DFT results

TiCo$_2$Pt (#123) / DFT-r2SCAN / CIELAB lightness L*: 85 / CIELAB a* (+ red, − green): -1 / CIELAB b*: 4 / colour coordinate C* (CIELAB): 4
Ni12Cu2Si7 (P-6) / DFT-r2SCAN / CIELAB lightness L*: 77 / CIELAB a* (+ red, − green): 0.00 / CIELAB b*: 7 / colour coordinate C* (CIELAB): 7
Ta$_6$SnSb (#200) / DFT-r2SCAN / CIELAB lightness L*: 78 / CIELAB a* (+ red, − green): 1 / CIELAB b*: 1 / colour coordinate C* (CIELAB): 2
LaPdGe3 (I4mm) / DFT-r2SCAN / CIELAB lightness L*: 81 / CIELAB a* (+ red, − green): 3 / CIELAB b*: 0.00 / colour coordinate C* (CIELAB): 3